DFT results

monoclinic cesium thallium lead bromide Cs2TlPbBr6 (#14); r2SCAN+rVV10; band centre from the Fermi level (filled shells, Pb 6s) -7.14 eV; electrons per atom (filled shells, Pb 6p) 1.5; electrons per atom (filled shells, Br 4p) 5.5; band centre from the Fermi level (filled shells, Br 4p) -2.22 eV
La8Bi3Te4Se (R-3m); r2SCAN+rVV10; band centre from the Fermi level (filled shells, Se 4p) -4.31 eV